compound & symmetry & system & theory & strain perpendicular to the (0001) plane [%] \\
\hline
InGaPSb & P3m1 & +2.4% biaxial strain in the (0001) plane & GGA-PBEsol & -1.023 \\